Computed values

| crystal | symmetry | case | theory | remark | result |
|---|---|---|---|---|---|
| AgGa6Sn | Cmmm, orthorhombic | ordered, space group P4/mmm | r2SCAN meta-GGA | - | DOS within ~0.4 eV of E_F 0.352 states/eV per atom |
| Sb2S3 | R-3c, rhombohedral | - | DFT (PBEsol) | doubtful: it relaxed to a cell whose proportions differ from the given one's by over 8% | harmonic average of the effective mass of holes over crystal directions 0.250 m_e |
| Al2NP | R3m | - | WC | - | calculated band-gap energy 0.00 eV |
| MnPt4Zn | P4/mmm | - | DFT (PBEsol) | not the ground state | bulk modulus K 219 GPa |